amorphous indium-zinc oxide (1:2 In:Zn), O atom (bonded to 1 In and 3 Zn; 3.55 Å from the defect) at an O vacancy holding one H (charge +1; as H on metal; the missing O was bonded to 4 Zn; nearest metals Zn at 1.9 Å, Zn at 1.9 Å, Zn at 2.0 Å, Zn at 2.5 Å and Zn at 3.5 Å)
functional: r2SCAN
remark: not checked against measurements; a learned potential made the glass; without the cell's charged background, about 0.2 eV higher per unit of positive charge; with the core hole its sign may differ
initial-state O 1s binding-energy shift (relative to its element's mean in the defect-free film): -0.03 eV
initial-state O 1s binding-energy shift (relative to the same atom without the defect): 0.09 eV